Calculated properties

tetragonal copper iron sulfide in I4̄2d, (101) face, top layer a half layer of S, then Fe, S and Cu, from the bulk band edges; r2SCAN; conduction band minimum below the vacuum level: 5.8 eV
tetragonal UNa₄O₅ in I4/m, (100) face, top layer Na, then O and Na, from the bulk band edges; r2SCAN; conduction band minimum below the vacuum level: 2.0 eV
luzonite-type Ga₃InN₄, (110) face, top layer N, then 2 Ga, from the bulk band edges; HSE06; conduction band minimum below the vacuum level: 4.4 eV
rhombohedral Zn₃Cu₆As₄S₁₂ in R3, (101̄1) face, top layer AsS, then As, from the bulk band edges; r2SCAN; conduction band minimum below the vacuum level: 4.8 eV